Calculated properties

* O at the Σ5 (001) twist boundary in body-centred cubic Mo, 1 solute atom per 0.99 nm²: DFT-r2SCAN (remark: this method missed its lab check) segregation energy from an interstitial site in bulk Mo (negative if bound) (most stable site) -2.71 eV